Calculated properties

r²SCAN gives NiCu5 [Cmmm] a formation energy of 0.0 eV/atom.